Formula, Symmetry, System, Functional, Remark, Result, lab value
AlGa₂NP₂, I4̄m2, (001) plane strained biaxially by -1.2%, DFT (r2SCAN), -, "energy relative to the unstrained cell 2.703 meV/atom; mean in-plane stress, positive in tension -2.179 GPa", -
LiGaGe, F-43m, on the lattice of LiAlGe, OFR2, -, calculated band gap 0.23 eV, -
CoMnFe₂Sr₂Si₄, C222, -, SevenNet-0 (machine-learned potential), -, volume 17.2 Å³/atom, -
ordered TaW₀.₅Mo₀.₅, Fm3̄m, -, DFT (r2SCAN), -, lowest optical phonon at the zone centre (negative if imaginary) 166.7 cm⁻¹, -
indium bismuth oxide InBiO₂, P6₃/mmc, (112̄0) plane strained biaxially by -2.4%, DFT (PBEsol), without LO-TO splitting, top optical phonon 540 cm-1, -
AlB₃PNAs₂, Cm, -, DFT (r2SCAN), doubtful: the cell and its end members may not have kept one structure, energy of mixing from AlB3P2As2 and AlB3N2As2 in the Cmm2 structure 64.90 meV/atom, -
WCu2In, P4/mmm, -, DFT (PBEsol), -, density of states within about 0.2 eV of the Fermi level 0.338 states/eV per atom; mean Fermi velocity 6.043 10⁵ m/s; shear modulus (Hill average) 57.66 GPa; Young's modulus (Hill average) 154.5 GPa; elastic constant C11 264.3 GPa; elastic constant C12 102.7 GPa, -
V₂Hf₂CN₃, P4/mmm, -, hybrid DFT (HSE06), -, density of states within about 0.2 eV of the Fermi level 0.181 states/eV per atom; spin polarisation near the Fermi level 9.31 %, -
rock-salt ScN, -, +3% [111] uniaxial strain, DFT (r2SCAN), -, calculated smallest direct gap 1.213 eV, "unstrained ScN (rock-salt, Fm-3m): smallest direct gap = 2.1 eV"
Ti2Ta, Cmcm, -, r2SCAN+SOC, -, volume 17.6 Å³/atom, -
TaRuIrAl intermetallic, Pmmm, -, DFT (r2SCAN), -, bulk modulus 259 GPa, -
Hf4ON, Cmmm, -, rSCAN, -, density of states within about 0.2 eV of the Fermi level 0.371 states/eV per atom, -